Computed values

| Formula | Symmetry | Theory | Result |
|---|---|---|---|
| Pr2Ni2In | P4/mbm | r2SCAN meta-GGA | heat of formation -0.41 eV/atom |
| C14H12F3NO4 | P-1 | r2SCAN+rVV10 | m_e* at 3° from the (010) plane normal 3.8 m_e; electron mass parallel to the a-axis 18 m_e |
| Ba4TeS3 | Cmmm | r2SCAN+rVV10 | NN Ba–S separation 3.18 Å; NN Ba–Te separation 3.37 Å |
| Dy2OSeF2 | P63/m | r2SCAN meta-GGA | electron band mass 2.80 m_e |
| Pd3Pt2Cu4 | C2/m | r2SCAN meta-GGA | ħω_p 4.67 eV; rms band velocity at the Fermi level 4.46 ×10⁵ m/s; ρ_0 × λ 12.0 ×10⁻¹⁶ Ω m²; lowest Drude plasma frequency 4.15 eV; highest plasma frequency ω_p in any direction 5.06 eV; ρ × λ (best axis) 10.7 ×10⁻¹⁶ Ω m² |
| MnIrGa | Pnma | r2SCAN meta-GGA | heat of formation -0.47 eV/atom |
| Fe2Pd8Sb | C2/m | r2SCAN meta-GGA | bulk modulus 166 GPa |
| Ba(OH)2·H2O | Pmc21 | r2SCAN+rVV10 | C44 15.6 GPa; C55 21.2 GPa; C66 25.8 GPa |